{"compound": "tetragonal V₅S₄", "space_group": "I4/m, tetragonal", "method": "r²SCAN", "formation energy [eV per atom]": -1.04}
{"compound": "rhombohedral MoMnBiTe₄", "space_group": "R3m, rhombohedral", "method": "r²SCAN+rVV10", "formation energy [eV per atom]": -0.20}